Simulation summary

Within r2SCAN, ScMo2Al (space group F-43m) is found to have a mean atomic volume of 16 A^3/atom. Sr2Pd2As (space group C2/m) was studied in r2SCAN+rVV10, where its mean atomic volume equals 25 A^3/atom. Pr2Fe17C3 (space group R-3m) was studied in r2SCAN, where its mean atomic volume equals 13 A^3/atom. Within r2SCAN, Sc4Pd3Ga16 (space group P4/mmm) is found to have a mean atomic volume of 17 A^3/atom. Sr2AuSi3 (space group Fmmm) was studied in r2SCAN, where its mean atomic volume equals 24 A^3/atom. DyPt4In (space group F-43m) was studied in r2SCAN, where its mean atomic volume equals 18 A^3/atom. Within r2SCAN, Sc3Rh4Ga8 (space group Fm-3m) is found to have a mean atomic volume of 16 A^3/atom. Within r2SCAN, Ni7AlAs2 (space group I4/mmm) is found to have a mean atomic volume of 12 A^3/atom.